Simulation summary

Formula & Symmetry & Case & Theory & Density of states within about 0.2 eV of the Fermi level [states/eV per atom] & Energy relative to the unstrained cell [meV/atom] & Mean in-plane stress, positive in tension [GPa] \\
\hline
HfTaSe$_{4}$ & No. 164 & +1% equibiaxial strain in (0001) & r2SCAN+D3(BJ) & 0.399 & 2.080 & 1.513 \\